compound, symmetry, case, functional, remark, result
"(Ga, Y) co-doped layered hexagonal AlN with 12.5% Ga and 12.5% Y on the cation sites, layers held flat", -, "stress-free, one quasi-random Al36Ga6Y6N48 cell", GGA-PBEsol, not checked against measurements, energy relative to the wurtzite-type (B4) structure 203.5 meV per formula unit
bare amorphous Al2O3, -, "Br atom (bonded to Al of the surface) of reacted HBr (split into Br (on Al) and H (on O)), coverage 0.90 per nm²", r2SCAN+rVV10, "one small patch, and a learned potential made the glass; other products may be lower", Br(adsorbate)-Al(surface) bond distance 2.28 Å; z coordinate relative to the highest non-hydrogen atom of the slab without adsorbate 2.0 Å
Si, -, "defect pair of interstitial lithium and a lattice vacancy, in its lowest form at each charge", HSE, the spin is unsure; it may have changed its form, "ΔEf (q = +1, EF = E_VBM) at a hydrostatic volume change ΔV/V0 = -1.5% 34 meV; change in defect formation energy at -2% biaxial strain in the (001) plane, most favorable orientation, charge state +1, Fermi level at the VBM -113 meV; strain-induced shift in formation energy for the lowest-energy defect orientation, uniaxial stress along [110], -1% strain, q = +1, EF = E_VBM 1 meV"
Mg diffusion along the Σ11 (113)[1-10] symmetric tilt grain boundary in fcc Al, -, -, GGA-PBEsol, the same calculation in r2SCAN missed its lab check, solute segregation energy from the preferred site in bulk aluminum (negative for binding) -0.13 eV
a-In–Ga–Zn–O with cation ratio In:Ga:Zn = 1:2:1, -, "O atom (bonded to 1 In and 2 Ga; to 1 In, 2 Ga and 1 Zn without the defect; 2.59 Å from the defect) at an O vacancy holding two H (charge +2; as one H on metal and a hydroxyl; the missing O was bonded to 2 In, 1 Ga and 1 Zn; nearest metals Zn at 2.0 Å, In at 2.2 Å, In at 2.3 Å, Ga at 2.5 Å and In at 3.4 Å)", HSE06 on r2SCAN geometries, such values missed their lab check; a learned potential made the glass, ¹⁷O C_Q 4.91 MHz
antiparallel bilayer of CdI2-type ZnBr2 on SnSe2 sliding from AbC AcB to AbC BaC stacking, -, "sites lettered from the bottom, anions in capitals, strained to a common lattice", r2SCAN+rVV10, not checked against measurements, "lattice constant a 3.778 Å; biaxial lattice strain on SnSe2 -0.98 %; biaxial strain of the CdI2-type ZnBr2 layer 1.46 %; change in the electrostatic potential jump, upper minus lower vacuum -11.0 mV; switchable P_2D (half the absolute change in vertical dipole per area) 0.049 pC/m; interlayer binding energy in AbC AcB stacking 13.72 meV Å⁻²"
rock-salt Zn0.67Mg0.33O with 4.17% Ti substitution and 4.17% compensating cation vacancies (both per cation site), -, "stress-free, one quasi-random Zn28Mg16Ti2O48 cell", r2SCAN+rVV10, not checked against measurements, a 4.234 Å
boron in place of an tantalum atom in amorphous Ta75Si25, -, mean over sites, r²SCAN, not checked against measurements; a learned potential made the glass; sites were chosen for an easy hop of the host's atom, migration energy for exchange with a neighbouring Ta vacancy 1.08 eV
NiSi2, -, "open [11-2] step on the (111) surface, fluorite structure, unreconstructed, one layer high", LDA on rescaled PBEsol geometries, the same calculation in r2SCAN+rVV10 missed its lab check, step formation energy β per unit length extrapolated to infinite terrace width from 3.8–13.3 Å wide terraces 184.9 meV/Å
"P-substituted 2H-WSe2 (P63/mmc, 1% of Se replaced, N_P = 3.2×10²⁰ cm⁻³)", -, "bulk layered crystal, periodic array of neutral dopants, at the undoped r2SCAN+rVV10 lattice, no spin-orbit coupling", r2SCAN on r2SCAN+rVV10 geometries, not checked against measurements, "ΔE_VBM (doped minus undoped, host cores aligned) 0.064 eV; valence-band-edge spectral weight after doping 92 %; P character at the top of the valence band 3.3 %; shift of the conduction band minimum on doping, referenced to the host atomic cores 0.016 eV; Bloch spectral weight of the CB edge 99 %; CBM weight on P 0.1 %"
Pd2Al3, P-3m1, "free-standing 3.1 nm thick (0001) film, 30 atomic layers, both faces Al-terminated and cut 1.02 Å above the next Pd layer, 300 K, current along [11-20], by projection on atomic spheres", r²SCAN, -, fraction of the ballistic conductance carried by layer 7 from the top (Pd) 6.7 %; fraction of the ballistic conductance carried by layer 8 from the top (Al) 1.3 %; fraction of the ballistic conductance carried by layer 9 from the top (Pd) 6.7 %; fraction of the ballistic conductance carried by layer 10 from the top (Al) 1.3 %; fraction of the ballistic conductance carried by layer 11 from the top (Al) 1.2 %; fraction of the ballistic conductance carried by layer 12 from the top (Pd) 6.5 %
β-N4Si3, P63/m, "phosphorus atom occupying a silicon lattice site, charge -3, P relaxed off the site, like an interstitial beside a vacancy, no free-carrier scattering, 1e20 defects/cm³, averaged over directions", r2SCAN + T-matrix and Boltzmann transport, this method missed its lab check on dopants that give free carriers; the defect's scattering is probably a little low; may not be converged in the phonon mesh; this method makes the pure crystal's conductivity far too high; a defect's relative effect may be much too large, lattice thermal conductivity reduction at 300 K 59 %
Au, Fm-3m, "unsupported (111) film with a thickness of 0.71 nm, made, 3 atomic layers, with 6.8 Cl atoms/nm² adsorbed in an ordered layer on the top face, 300 K, current along [10-1]", RPBE on rescaled r2SCAN geometries, not checked against measurements; the adsorbed atoms are so close that they probably repel and overlap, ballistic electrical conductance per unit width with a rigid -0.2 eV shift of the Fermi level 5.69 G₀/nm; ballistic electrical conductance per unit width with a rigid -0.1 eV shift of the Fermi level 6.05 G₀/nm; ballistic electrical conductance per unit width with a rigid +0.1 eV shift of the Fermi level 5.54 G₀/nm; ballistic electrical conductance per unit width with a rigid +0.2 eV shift of the Fermi level 5.59 G₀/nm
"hydroxylated β-Ga2O3(010), with 5.8 terminal OH and 5.8 bridging OH per nm²", -, "reaction O-H* + GaMe2(OiPr) → O-GaMe(OiPr)* + CH4 (first ligand exchange), 1.37 nm² cell", RPBE//r2SCAN+rVV10, not checked against measurements; a surface atom is also pulled from its site; other bonds change too, E(separated products) − E(separated reactants) -0.91 eV; desorption energy of the gaseous product -0.08 eV
protonolysis reaction TiI4(g) + CH3CH2OH(g) → Ti(CH3CH2O)I3(g) + HI(g), -, -, ωB97X-D3(BJ), -, "Ti–O internuclear separation for the new bond in the first-listed product 1.71 Å; Ti-O Mayer BO (bond formed, product 1) 1.21; Hirshfeld charge q(Ti) in the first product 0.30 e; new H–I bond length in the second product 1.61 Å; Mayer bond order of the second product's new hydrogen–iodine bond 0.99"
gas-phase ligand exchange Ir(acac)3 + BH3 → IrH(acac)2 + BH2OC(CH3)(CHC(CH3)(O)), -, acac: acetylacetonate, PW6B95-D3(BJ)//ωB97X-D3(BJ), not checked against measurements, enthalpy change of the reaction at 298 K -111.8 kJ mol⁻¹